B3LYP-D4/C-PCM run on second transition state in the aqueous cleavage of the Ge-O bond of GeH3-OH by HF, 3 further explicit waters, etchant at 1 mol/L, associative path; at this point: 2 H transfers finished: length of the Ge–O bond to the leaving group = 1.970 Å, absolute value of the imaginary frequency = 241 1/cm
ωB97X-D3(BJ) run on gaseous Ge(O)Me2, name: dimethyloxogermanium finished: Ge–O interatomic distance = 1.636 Å, Ge(center)–C(ligand) distance = 1.942 Å, C-Ge-C bond angle = 113 °, C-Ge-O bond angle = 123 °
PBE0-D3(BJ) run on gaseous Ge(OMe)4 finished: d(Ge-O), centre to ligand = 1.749 Å, intrinsic atomic orbital partial charge on the central germanium = 1.67 e, q_Bader(Ge), central atom = 2.49 e
B3LYP-D4/C-PCM run on fourth intermediate in the aqueous cleavage of the Ge-O bond of Ge(OH)2F-OSiH3 (a cluster model of SiGe's oxide) by HF, 3 further explicit waters, etchant at 1 mol/L, associative path; at this point: adduct finished: length of the Ge–O bond to the leaving group = 2.070 Å
B3LYP-D4/C-PCM run on the first intermediate in the aqueous cleavage of the Ge-O bond of GeCl3-OGeH3 (a cluster model of GeO2) by water, 3 further explicit waters, in pure water, associative path; at this point: adduct finished: length of the Ge–O bond to the leaving group = 1.776 Å
B3LYP-D4/C-PCM run on fifth transition state in the aqueous cleavage of the Ge-O bond of GeF3-OSiH3 (a cluster model of SiGe's oxide) by HF, 3 further explicit waters, etchant at 1 mol/L, associative path; at this point: Ge-O breaks finished: length of the Ge–O bond to the leaving group = 2.980 Å, absolute value of the imaginary frequency = 65 1/cm
B3LYP-D4/C-PCM run on first intermediate in H3PO4-induced Ge–O bond rupture in water for a Ge(OH)2F–OGe(OH)3 cluster representing GeO2, 3 further explicit waters, etchant at 1 mol/L, associative path; at this point: adduct finished: length of the Ge–O bond to the leaving group = 1.793 Å
B3LYP-D4/C-PCM run on first intermediate for Ge-O bond breaking with aqueous OH⁻ as the etching species (GeO2 represented by the GeCl3-OGeH3 cluster), 3 further explicit waters, etchant at 1 mol/L, associative path; at this point: adduct finished: length of the Ge–O bond to the leaving group = 1.777 Å
B3LYP-D4/C-PCM run on the first transition state in the aqueous cleavage of the Ge-O bond of Ge(OH)F2-OGe(OH)3 (a cluster model of GeO2) by H3PO4, 3 further explicit waters, etchant at 1 mol/L, associative path; at this point: Ge-O forms finished: length of the Ge–O bond to the leaving group = 1.740 Å, absolute value of the imaginary frequency = 57 1/cm, incipient Ge–O bond length = 2.905 Å, ∠(forming bond, bond to LG) = 79 °
B3LYP-D4/C-PCM run on the second intermediate in the aqueous cleavage of the Ge-O bond of Ge(OH)F2-OGe(OH)3 (a cluster model of GeO2) by HF with H3O⁺, 3 further explicit waters, etchant at 1 mol/L, its parts already together, associative path; at this point: adduct finished: length of the Ge–O bond to the leaving group = 1.897 Å
B3LYP-D4/C-PCM run on the third transition state in the aqueous cleavage of the Ge-O bond of GeF3-OGe(OH)3 (a cluster model of GeO2) by H2O2 (keeping its O-O bond), 3 further explicit waters, etchant at 1 mol/L, associative path; at this point: Ge-O forms finished: length of the Ge–O bond to the leaving group = 1.801 Å, absolute value of the imaginary frequency = 76 1/cm, incipient Ge–O bond length = 2.853 Å, ∠(forming bond, bond to LG) = 78 °
ωB97X-D3(BJ) run on gaseous Ge(OH)⁺, singlet, cation of: hydroxogermanium finished: Ge–O interatomic distance = 1.664 Å
B3LYP-D4/C-PCM run on second intermediate in the aqueous cleavage of the Ge-O bond of Ge(OH)3-OSiH3 (a cluster model of SiGe's oxide) by HF with H3O⁺, 3 further explicit waters, etchant at 1 mol/L, its parts already together, associative path; at this point: adduct finished: length of the Ge–O bond to the leaving group = 1.999 Å, new Ge–F bond length = 1.849 Å, ∠(new ligand–central atom–leaving group) = 180 °
B3LYP-D4/C-PCM run on second transition state for hydrolysis of the Ge–O bond in the GeO2 cluster model Ge(OH)2F-OGe(OH)3 in water, 3 further explicit waters, in pure water, associative path; at this point: H transfer finished: length of the Ge–O bond to the leaving group = 1.796 Å, absolute value of the imaginary frequency = 537 1/cm
B3LYP-D4/C-PCM run on first transition state in the aqueous cleavage of the Ge-O bond of Ge(OH)3-OGe(OH)3 (a cluster model of GeO2) by NH2OH (by its O), 3 further explicit waters, etchant at 1 mol/L, associative path; at this point: Ge-O forms finished: length of the Ge–O bond to the leaving group = 1.762 Å, absolute value of the imaginary frequency = 114 1/cm, incipient Ge–O bond length = 2.814 Å, ∠(forming bond, bond to LG) = 82 °
B3LYP-D4/C-PCM run on fifth transition state in the aqueous cleavage of the Ge-O bond of GeF3-OGe(OH)3 (a cluster model of GeO2) by HF, 3 further explicit waters, etchant at 1 mol/L, associative path; at this point: Ge-O breaks finished: length of the Ge–O bond to the leaving group = 3.053 Å, absolute value of the imaginary frequency = 65 1/cm
B3LYP-D4/C-PCM run on TS3 structure on the Ge–O cleavage pathway of GeCl2(OH)-OGeH3 (a molecular model of GeO2) reacting with HCl in water, 3 further explicit waters, etchant at 1 mol/L, its parts already together, associative path; at this point: Ge-O breaks finished: length of the Ge–O bond to the leaving group = 2.563 Å, absolute value of the imaginary frequency = 33 1/cm
ωB97X-D3(BJ) run on gaseous Ge(OEt)3, name: triethoxogermanium finished: Ge(center)–O(ligand) distance = 1.779 Å, O-Ge-O bond angle = 107 °
B3LYP-D4/C-PCM run on Ge(OH)2F–OGe(OH)3 in an aqueous environment, reactant state, dash marks the bond to be attacked finished: length of the Ge–O bond to the leaving group = 1.763 Å
B3LYP-D4/C-PCM run on fourth transition state in the aqueous cleavage of the Ge-O bond of Ge(OH)3-OGe(OH)3 (a cluster model of GeO2) by H2SO4, 3 further explicit waters, etchant at 1 mol/L, its parts already together, associative path; at this point: Ge-O breaks finished: length of the Ge–O bond to the leaving group = 2.449 Å, absolute value of the imaginary frequency = 68 1/cm
B3LYP-D4/C-PCM run on third intermediate in the aqueous cleavage of the Ge-O bond of Ge(OH)3-OSiH3 (a cluster model of SiGe's oxide) by two HF, 3 further explicit waters, etchant at 1 mol/L, its parts already together, associative path; at this point: adduct finished: length of the Ge–O bond to the leaving group = 1.836 Å
B3LYP-D4/C-PCM run on the intermediate in the aqueous cleavage of the Ge-O bond of GeH(GeH3)2-OH (a cluster model of germanium) by HCl, 3 further explicit waters, etchant at 1 mol/L, its parts already together, associative path; at this point: adduct finished: length of the Ge–O bond to the leaving group = 2.496 Å, new Ge–Cl bond length = 2.393 Å, ∠(new ligand–central atom–leaving group) = 178 °
B3LYP-D4/C-PCM run on third transition state in the aqueous cleavage of the Ge-O bond of Ge(OH)2F-OSiH3 (a cluster model of SiGe's oxide) by HF2⁻, 3 further explicit waters, etchant at 1 mol/L, associative path; at this point: H transfer finished: length of the Ge–O bond to the leaving group = 1.974 Å, absolute value of the imaginary frequency = 537 1/cm
ωB97X-D3(BJ) run on gaseous GeOF2⁺, doublet, cation of: difluorooxogermanium finished: Ge–O interatomic distance = 1.733 Å, Ge(center)–F(ligand) distance = 1.656 Å, F-Ge-F bond angle = 119 °, smallest ∠(F–Ge–O) = 120 °, largest F–Ge–O bond angle = 121 °
B3LYP-D4/C-PCM run on fourth intermediate in the aqueous cleavage of the Ge-O bond of GeF3-OGe(OH)3 (a cluster model of GeO2) by HCl, 3 further explicit waters, etchant at 1 mol/L, its parts already together, associative path; at this point: adduct finished: length of the Ge–O bond to the leaving group = 2.065 Å, new Ge–Cl bond length = 2.257 Å, ∠(new ligand–central atom–leaving group) = 178 °
B3LYP-D4/C-PCM run on second transition state in the aqueous cleavage of the Ge-O bond of Ge(OH)2F-OSiH3 (a cluster model of SiGe's oxide) by OH⁻, 3 further explicit waters, etchant at 1 mol/L, associative path; at this point: Ge-O breaks finished: length of the Ge–O bond to the leaving group = 2.775 Å, absolute value of the imaginary frequency = 90 1/cm
B3LYP-D4/C-PCM run on intermediate in the aqueous cleavage of the Ge-O bond of GeH3-OH by H2O2 (keeping its O-O bond), 3 further explicit waters, etchant at 1 mol/L, associative path; at this point: adduct finished: length of the Ge–O bond to the leaving group = 2.488 Å
B3LYP-D4/C-PCM run on the second intermediate in the aqueous cleavage of the Ge-O bond of Ge(OH)2F-OGe(OH)3 (a cluster model of GeO2) by water, 3 further explicit waters, in pure water, associative path; at this point: adduct finished: length of the Ge–O bond to the leaving group = 1.802 Å
B3LYP-D4/C-PCM run on second transition state in the aqueous cleavage of the Ge-O bond of Ge(OH)F2-OGe(OH)3 (a cluster model of GeO2) by acid hydrolysis with H3O⁺, 3 further explicit waters, etchant at 1 mol/L, associative path; at this point: Ge-O forms finished: length of the Ge–O bond to the leaving group = 1.802 Å, absolute value of the imaginary frequency = 61 1/cm, incipient Ge–O bond length = 2.527 Å, ∠(forming bond, bond to LG) = 77 °
B3LYP-D4/C-PCM run on transition state 2 for aqueous-phase rupture of the Ge–O bond by F⁻ in a GeH2(SiH3)-OH cluster representing SiGe, 3 further explicit waters, etchant at 1 mol/L, associative path; at this point: H transfer finished: length of the Ge–O bond to the leaving group = 2.242 Å, absolute value of the imaginary frequency = 308 1/cm
ωB97X-D3(BJ) run on gaseous Ge(OEt)2⁻, doublet, anion of: diethoxogermanium finished: Ge(center)–O(ligand) distance = 1.890 Å, O-Ge-O bond angle = 96 °
B3LYP-D4/C-PCM run on the second transition state in the aqueous cleavage of the Ge-O bond of Ge(OH)2F-OGe(OH)3 (a cluster model of GeO2) by acid hydrolysis with H3O⁺, 3 further explicit waters, etchant at 1 mol/L, associative path; at this point: H transfer finished: length of the Ge–O bond to the leaving group = 1.790 Å, absolute value of the imaginary frequency = 532 1/cm